Computed values

DFT-r2SCAN predicts that a neutral O vacancy in Ac8(AsO3)7(AsO4) (space group P1) has a net moment change per monovacancy (ΔM_vac) of 0.00 μB.

DFT-r2SCAN gives a neutral v_Si center in HP1-SiS2 (space group P21/c, monoclinic) a net moment change per monovacancy (ΔM_vac) of 0.00 μB.